compound & symmetry & system & observed & method & remark & result \\
\hline
K5AuAs2 & #166 & - & - & DFT-PBEsol & - & lattice parameter a 5.666 Å; c 27.01 Å; volumetric mass density 3.597 g/cm3; avg. NN distance rNN 3.060 Å \\
C4F12O5Sb2 & #15 & at a pressure of 2 GPa & - & r2SCAN+D3(BJ) & without LO-TO splitting & highest-frequency Γ mode without LO–TO splitting 1664 cm^-1 \\
Ir2CdGa & #225 & - & - & DFT-HSE06 & - & average DOS within approximately ±0.2 eV of the Fermi level 0.204 states/eV per atom; mean Fermi velocity ⟨vF⟩ 11.71 10⁵ m/s \\
InAu2Sb & #123 & - & - & HSEsol & - & average DOS within approximately ±0.2 eV of the Fermi level 0.332 states/eV per atom; mean Fermi velocity ⟨vF⟩ 12.08 10⁵ m/s \\
MgZrTe2 & #194 & at a pressure of 2 GPa & - & MS2 & doubtful: the gap is so narrow that the bands may be inverted & electron effective mass 0.57 m0 \\
Mg2HgZnSeTe3 & P1 & - & - & MN12-SX & - & theoretical bandgap energy 1.7 eV \\
Sc5P4S & #139 & at a pressure of 9 GPa & - & HISS & - & average volume per atom 17 Å³/atom \\
Ag2TlFeS4 & I-4 & - & - & DFT-r2SCAN & - & average DOS within approximately ±0.2 eV of the Fermi level 0.159 states/eV per atom; spin polarisation in the vicinity of the Fermi level 9.14 %; max. atomic spin moment ms 3.657 μ_B \\
K3BP2 & C2/c & - & - & DFT-PBEsol & - & formation enthalpy -0.4 eV per atom \\
Ca3GeO5 & #215 & (001) in-plane biaxial strain of -1% & - & DFT-r2SCAN & doubtful & orientationally averaged effective hole mass (harmonic average) 2.038 m0 \\
21R-silicon carbide & #160 & at a pressure of 6 GPa & SiC (α, P63mc) at ambient pressure: electron mass 0.6 m_e (averaged effective mass) & GFN1-xTB (tight binding) & - & electron effective mass 0.58 m0 \\
In3Ga5Se5S3 & #156 & (0001) in-plane biaxial strain of +0.75% & - & rev-vdW-DF2 & - & electron effective mass 0.10 m0 \\